Calculated properties

| Compound | Space group | Theory | Magnetization M [μB/atom] |
|---|---|---|---|
| LiGaSe2 | Pna21 | r²SCAN+rVV10 | 0.0 |
| Fe3Co4Al | Im-3m | DFT (r2SCAN) | 1.9 |